Simulation summary

formula	space group	case	measured	functional	remark	result
m-HfO2	-	-	-	PBE	doubtful	electron effective mass 1.48 mₑ
B2NP	#160	-1.5% biaxial strain in the (0001) plane	-	PBE	-	lattice constant a 2.871 Å; c 14.52 Å; density ρ 3.202 g/cm3; avg. NN distance rNN 1.683 Å; distance from phosphorus to the closest atom in its first coordination shell 1.839 Å; distance from phosphorus to the furthest atom in its first coordination sphere 1.970 Å
CGe2Si5	#25	-	-	r2SCAN	-	calculated bandgap energy 0.0 eV
GaO7ScSi2	#5	-	-	SevenNet-l3i5 (machine-learned potential)	-	ΔHf -2.7 eV per atom
MoW5	#65	-1% uniaxial strain along [100]	-	EAM (force field)	-	strain energy 1.999 meV per atom; uniaxial normal stress (compression negative) -4.039 GPa
ScAlO3	Cc	-	-	WC	-	electron effective mass 0.62 mₑ
CuGa8Y2	#123	+1% uniaxial strain along [100]	-	PET-MAD-S 1.6 (machine-learned potential)	-	V/N 19 Å³/atom
O2Sc2Se	#139	-	-	GW (G0W0 from PBE)	-	calculated minimum direct energy gap 3.567 eV
Se3TeW2	#156	+2% biaxial strain in the (0001) plane	-	MS2	-	directional harmonic mean hole mass ⟨1/mh*⟩⁻¹ 0.793 mₑ
IrRu3	#164	+2% biaxial strain in the (11-20) plane	-	SCAN	-	density of states within about 0.2 eV of the Fermi energy 0.825 states/eV per atom
CdGeO6SiZn	#146	+2% uniaxial strain along [0001]	-	HSE06@PBE	-	calculated minimum direct energy gap 4.282 eV
GaGe2SbTe5	P3m1	-	-	rVV10	-	lowest optical-branch frequency at the BZ center (negative for an imaginary mode) -52.23 cm⁻¹
C8Si7Ti	#156	-1.5% biaxial strain in the (0001) plane	-	PET-OMat-S (machine-learned potential)	-	strain energy 8.120 meV per atom; average in-plane stress (σxx + σyy)/2 (tensile > 0) -8.225 GPa
Bi2HfO6Pb	#146	-	-	LDA	doubtful	electron effective mass 0.81 mₑ
Al4CaGe4Lu	#10	-	-	SevenNet-0 (machine-learned potential)	-	V/N 21 Å³/atom
MgCdCl4	-	sheet, -1% uniaxial strain in its plane, at right angles to a shortest lattice vector	-	PBE+D3(BJ)	-	conduction band minimum below the vacuum level 3.5 eV
AgGaO2	I-42d	-	-	MACE-MPA-0 (machine-learned potential)	-	Voigt–Reuss–Hill shear modulus 13.29 GPa; E_VRH 38.02 GPa; elastic stiffness c11 110.8 GPa; elastic stiffness c12 102.2 GPa; elastic stiffness c13 77.52 GPa; elastic stiffness c33 95.91 GPa
B7InN8	#44	-	-	PBE+D3(BJ)	-	V/N 10 Å³/atom
Fe3Ni5	#25	-0.5% biaxial strain in the (001) plane	-	PBE	-	distance from nickel to the furthest atom in its first coordination sphere 2.599 Å; relative change in the (001) interplanar spacing 0.403 %
beta-Co	-	-	bulk modulus 187 GPa (fcc)	PBEsol	doubtful	bulk modulus B 253 GPa
AuCo2Sn	#187	-	-	PBE	-	density of states within about 0.2 eV of the Fermi energy 1.082 states/eV per atom; mean magnitude of the group velocity on the Fermi surface 2.510 10⁵ m/s; spin polarization near EF -60.46 %; maximum spin magnetic moment on a single atom 1.245 μ_B
N4Sn3	#220	-	-	LDA	doubtful	directional harmonic mean hole mass ⟨1/mh*⟩⁻¹ 1.655 mₑ
zincblende BeS	#216	-3% uniaxial strain along [001]	-	GW (G0W0 from LDA)	-	calculated minimum direct energy gap 7.166 eV
MgSe2Sr	#166	-1.5% biaxial strain in the (0001) plane	-	PBEsol	without LO-TO splitting	top zone-centre optical mode 260 cm⁻¹